Task: estimate the HSE06 on r2SCAN geometries result for an O atom (bonded to 2 Ga and 2 Zn; 3.57 Å from the defect) at interstitial H (charge +1; as a hydroxyl; nearest metals Zn at 2.4 Å, Zn at 2.5 Å, In at 2.7 Å, Ga at 3.5 Å and In at 3.6 Å) in reduced-density amorphous InGaZnO4 (ρ = 5.24 g cm⁻³) (remark: such values missed their lab check; a learned potential made the glass).
Answer: ¹⁷O quadrupole coupling constant (C_Q) 2.11 MHz